Simulation summary

1. the reaction SiCl2OCH(CH2N(CH3)2)(CH3)* → dmap* + SiCl2* on Ni/Si-terminated NiSi(010) (axes b < a < c), dmap: 1-dimethylamino-2-propoxide: RPBE//rev-vdW-DF2 (remark: not checked against measurements; the surface itself rearranges) reaction energy with each species adsorbed separately 0.00 eV
2. the reaction C2H5* → CH3CH* + H* on Si-terminated TiSi(210) (axes b < c < a): RPBE//rev-vdW-DF2 (remark: not checked against measurements) reaction energy with each species adsorbed separately 0.08 eV
3. reaction Ru(PhEt)* → Ru* + PhEt* on Ru(10-11), PhEt: ethylbenzene: rev-vdW-DF2 (remark: this method puts whole depositions too far uphill) reaction energy with each species adsorbed separately -0.41 eV
4. fluorinated α-Al₂O₃(0001), θ(F) = 15.3 nm⁻², ligand transfer F* + BCl3 → Cl* + BFCl2, which hands Cl to a top Al atom (originally bonded to 3 O and 3 F; already with 1 Cl in place of as many F), 1.37 nm² slab cell: r²SCAN+rVV10 (remark: not checked against measurements; a surface atom is also pulled from its site; the product has a lower form) energy of the separated products relative to the separated reactants 2.10 eV, energy of the desorbed gaseous product relative to its adsorbed state 0.30 eV
5. amorphous HfO2 with 6.7 OH per nm², reaction C2H3O2* + H2 → AcOH + H* at a full inhibitor layer of acetic acid (bound by AcOH + OH* → C2H3O2* + H2O; 6.7 per nm²), 1.19 nm² cell: rev-vdW-DF2//r²SCAN+rVV10 (remark: r2SCAN+rVV10 missed its lab check on layers' densities and losses; one patch of a glass that a learned potential made) adsorbed-product state energy with respect to the isolated reactants 1.73 eV, reaction energy to the fully separated products, referenced to the separated reactants 2.29 eV, energy cost of desorbing the volatile by-product 0.56 eV
6. MoSi₂(101̄1) surface reaction SiBr₃I* → SiBr₂I* + Br* (hexagonal crystal structure, Si-terminated slab): rev-vdW-DF2 (remark: not checked against measurements; the surface itself rearranges) reaction energy with each species adsorbed separately -1.33 eV
7. dimerized (100) face of Si₀.₅Ge₀.₅ (2×1 reconstruction, every dimer atom singly H-terminated), reaction Ge-H* + aniline → Ge-NHPh* + H2, in-plane cell area 1.22 nm²: HSE06-D3(BJ)//r²SCAN+rVV10 (remark: not checked against measurements; one random arrangement of the alloy) reaction energy to the fully separated products, referenced to the separated reactants -0.08 eV
8. the reaction PhEt* → cyclo[C(CHCH3)CHCHCHCHCH]* + H* on Mo(110), PhEt: ethylbenzene: optB88-vdW//rev-vdW-DF2 (remark: not checked against measurements) reaction energy with each species adsorbed separately -0.59 eV
9. dissociation of adsorbed SiH₂ into SiH* and H* on Si-terminated TaSi₂(101̄2): RPBE//rev-vdW-DF2 (remark: not checked against measurements) reaction energy with each species adsorbed separately -0.21 eV
10. the reaction SiClF2* → SiF2* + Cl* on Si-terminated CoSi2(111): rev-vdW-DF2 (remark: not checked against measurements) reaction energy with each species adsorbed separately 0.24 eV
11. a-SiO₂ slab with 4.1 surface OH per nm², reaction [C6H4N3]* + Ru(tmm)(CO)3 → [C6H4N3]Ru(tmm)(CO)2* + CO (Ru(tmm)(CO)3 = tricarbonyl(trimethylenemethane)ruthenium) at a full inhibitor layer of benzotriazole (bound by benzotriazole + OH* → C6H4N3* + H2O; 2.1 per nm²), less one molecule per cell,, in-plane cell area 1.45 nm²: rev-vdW-DF2//r²SCAN+rVV10 (remark: not checked against measurements; one patch of a glass that a learned potential made; the reference layer relaxed to a lower form; the slab has a lower form) adsorbed-product state energy with respect to the isolated reactants 0.78 eV, reaction energy to the fully separated products, referenced to the separated reactants 0.94 eV
12. the reaction CHC* → C2* + H* on W(110): r²SCAN+rVV10//rev-vdW-DF2 (remark: not checked against measurements) reaction energy with each species adsorbed separately -0.28 eV
13. β-Si₃N₄(0001) with 6.0 OH/nm² and 6.0 NH/nm², reaction O-H* + Mo(NtBu)2(NMe2)2 → O-Mo(NtBu)2(NMe2)* + HNMe2 (Mo(NtBu)2(NMe2)2 = bis(tert-butylimido)bis(dimethylamido)molybdenum), in-plane cell area 1.50 nm²: r²SCAN+rVV10 (remark: not checked against measurements; the slab has a lower form) adsorbed-product state energy with respect to the isolated reactants -1.77 eV, reaction energy to the fully separated products, referenced to the separated reactants -1.25 eV, energy cost of desorbing the volatile by-product 0.52 eV
14. reaction Ni(CH2CHCH2)(Cp)* + H* → Ni(Cp)* + CH3CHCH2* on Al/Ni-terminated NiAl(110): rev-vdW-DF2 (remark: this method puts whole depositions too far uphill) reaction energy with each species adsorbed separately -1.52 eV
15. Si(100)-2×1:Cl, with a single Cl on every dimer atom, reaction PCl3 → PCl2* + Cl* (opening one of the surface's Si-Si bonds), in-plane cell area 1.18 nm²: HSE06-D3(BJ)//r²SCAN+rVV10 (remark: not checked against measurements) adsorbed-product state energy with respect to the isolated reactants 0.96 eV
16. Pt(111) (clean surface), reaction MoCl5 → MoCl4* + Cl* at a full inhibitor layer of 3-hexyne (bound by hexyne → C6H9* + ½ H2; 3.0 per nm²), in-plane cell area 1.67 nm²: optB88-vdW//r²SCAN+rVV10 (remark: not checked against measurements; a surface atom is drawn up, over an unknown barrier) adsorbed-product state energy with respect to the isolated reactants 0.13 eV
17. clean (100)-oriented TiN surface, reaction Ru(tmm)(CO)3 → Ru(tmm)(CO)2* + CO* (Ru(tmm)(CO)3 = tricarbonyl(trimethylenemethane)ruthenium) at a full inhibitor layer of trichloro(propyl)silane (bound by Si(nPr)Cl3 → SiC3H7Cl2* + Cl*; 1.7 per nm²), in-plane cell area 1.78 nm²: rev-vdW-DF2//r²SCAN+rVV10 (remark: not checked against measurements) adsorbed-product state energy with respect to the isolated reactants -0.31 eV
18. the reaction Al(C2H5)(Cp)* → Al(C2H5)* + (Cp)* on Al-terminated RuAl(100): rev-vdW-DF2 (remark: this method puts whole depositions too far uphill) reaction energy with each species adsorbed separately 0.33 eV
19. loss of one H atom from adsorbed CH₃C(O)CHCHCHCH to the Ir(211) surface, leaving CH₂C(O)CHCHCHCH* and H*: rev-vdW-DF2 (remark: not checked against measurements) reaction energy with each species adsorbed separately -0.64 eV
20. the reaction TaHCl4* + H* → TaCl4* + H2* on Al-terminated Al3Ta(110): rev-vdW-DF2 (remark: this method puts whole depositions too far uphill; the program warned about an electronic state) reaction energy with each species adsorbed separately -0.27 eV
21. otherwise clean Si(001)-2×1 with one C atom at the nearest like top-layer site not bonded to the site, reaction Cl* + H* → HCl(g) (recombinative desorption) at neighbouring atoms of two dimers in one row (Si-Cl and Si-H), in-plane supercell area 2.36 nm²: r²SCAN+rVV10 (remark: not checked against measurements; a state with two lone dangling bonds may have a lower, spin-polarized form) reaction energy including product desorption 2.83 eV
22. amorphous InGaZnO₄ with an areal OH density of 6.9 groups/nm², reaction O-H* + O-SiH2(NEt2)* → (O)2SiH2* + HNEt2 (later ligand exchange; following O-H* + SiH2(NEt2)2 → O-SiH2(NEt2)* + HNEt2; the grafted Si is bonded to one O of the surface), in-plane supercell area 1.16 nm²: rev-vdW-DF2//r²SCAN+rVV10 (remark: not checked against measurements; one patch of a glass that a learned potential made) ΔE_rxn (separated products, best site found) 0.20 eV
23. CH₂NH₂* fragmentation step giving CH₂* + NH₂* on an Rh(111) slab: RPBE//rev-vdW-DF2 (remark: not checked against measurements) reaction energy with each species adsorbed separately 0.20 eV
24. the reaction CH3CC* → CH2CC* + H* on Al/Ir-terminated IrAl(110): optB88-vdW//rev-vdW-DF2 (remark: not checked against measurements) reaction energy with each species adsorbed separately 0.19 eV
25. Ru(CO)₅* ⟶ Ru(CO)₄* + CO* dissociation on the mixed Ru/Si-terminated (110) facet of RuSi (CsCl type): RPBE//rev-vdW-DF2 (remark: this method puts whole depositions too far uphill) reaction energy with each species adsorbed separately -1.65 eV
26. elementary step CH₃CH₂CHC* → CH₃CHCHC* + H* at the Co/Si-terminated (100) surface of CoSi: RPBE//rev-vdW-DF2 (remark: not checked against measurements) reaction energy with each species adsorbed separately 0.32 eV
27. the reaction CH2N* → CH2* + N* on Si-terminated C54-TiSi2(111): RPBE//rev-vdW-DF2 (remark: not checked against measurements) reaction energy with each species adsorbed separately -0.56 eV
28. the reaction ZrCpCl* → ZrCl* + (Cp)* on Si-terminated ZrSi2(021) (axes c < a < b): r²SCAN+rVV10//rev-vdW-DF2 (remark: this method puts whole depositions too far uphill) reaction energy with each species adsorbed separately 1.10 eV
29. carbon-bridged OSG (SiCOH) with bridging CH₂:O = 1:3 (model Si₃₂C₁₆O₄₈H₃₂), reaction Si-C + H2O → Si-OH + H-C of one molecule with one Si-C bond, for one 1.87 Å Si–C bond selected for low product energy, attacked Si coordinated by 2 O and 2 C, leaving C by 2 H and 2 Si, at 107°, 111° and 116° to the breaking bond: r²SCAN on r²SCAN+rVV10 geometries (remark: the same calculation in r2SCAN+rVV10 missed its lab check on reaction energies; the glass is a bond-switching model) energy of the product minus that of the free molecule plus the empty glass -1.07 eV
30. amorphous phase of GeS₂, reaction Ge-S + H2O → Ge-OH + H-S of one molecule with one Ge-S bond, attack at the Ge of one GeS4 unit, 2.26 Å bond taken as typical, leaving S shared by 2 Ge with a bridging angle of 82°: r²SCAN+rVV10 (remark: this method missed its lab check on reaction energies; a learned potential made the glass) energy of the product minus that of the free molecule plus the empty glass 0.08 eV
31. Cl dissociation step SiCl₂OC(CH₃)(CHC(CH₃)(O))(ad) → SiClOC(CH₃)(CHC(CH₃)(O))(ad) + Cl(ad) on the Si-terminated IrSi(011) slab (bulk cell with b < a < c): RPBE//rev-vdW-DF2 (remark: not checked against measurements) reaction energy with each species adsorbed separately -1.02 eV
32. surface reaction cyclo[CH₂CH₂CH₂CH₂CH₂CH₂CHCH]* → cyclo[CH₂CH₂CH₂CHCH₂CH₂CHCH]* + H* on a θ-CuAl₂(001) surface terminated by Al: r²SCAN+rVV10//rev-vdW-DF2 (remark: not checked against measurements) reaction energy with each species adsorbed separately 0.73 eV